Simulation summary

Formula	Space group	Functional	Remark	Energy of mixing from BaInP and BaInAs in the Pnma structure [meV/atom]
As3Ba4In4P	Pm	rMS-RPBEl	doubtful: it includes the strain energy of another functional's geometry	1.394